Calculated properties

crystal & symmetry & system & theory & remark & result \\
\hline
hcp nickel & P6₃/mmc, #194 & substitutional Au (AuNi), 1/36 substitution & r2SCAN meta-GGA & - & electronic density of states near the Fermi level (within about 0.4 eV) 1.369 states/eV per atom; spin polarisation near the Fermi level -77.39 %; largest atomic spin magnetic moment 0.757 μB \\
Sc₃RhAl₃Si₂ & P6̄2m, #189 & Cd-for-Al substitution (CdAl), 1/9 substitution & HSE06 hybrid DFT & - & electronic density of states near the Fermi level (within about 0.4 eV) 0.236 states/eV per atom \\
CsCl-type RhIn & - & - & DFT (PBEsol) & - & electronic density of states near the Fermi level (within about 0.4 eV) 0.510 states/eV per atom \\
TiIr₃ & P6₃/mmc, #194 & vanadium-for-Ti substitution, 1/6 substitution & HSE06 hybrid DFT & - & electronic density of states near the Fermi level (within about 0.4 eV) 0.526 states/eV per atom \\
Ca₃ScAu₄ & P4/mmm, #123 & Ga-for-Au substitution (GaAu) (14-fold site), 1/16 substitution & r2SCAN+SOC & doubtful & electronic density of states near the Fermi level (within about 0.4 eV) 0.505 states/eV per atom \\
SrCu₄Sn₂ & I4/mcm, #140 & Ca-for-Sr substitution (CaSr), 1/4 substitution & DFT (PBEsol) & - & electronic density of states near the Fermi level (within about 0.4 eV) 0.287 states/eV per atom \\
TiRhZn & P-3m1 & Hf substituting for Ti, 1 in 12 & r2SCAN+D3(BJ)-ATM & - & electronic density of states near the Fermi level (within about 0.4 eV) 0.517 states/eV per atom \\
Ti₄N & Cmmm, #65 & O-for-N substitution (ON), 1/6 substitution & HSEsol & - & electronic density of states near the Fermi level (within about 0.4 eV) 0.384 states/eV per atom \\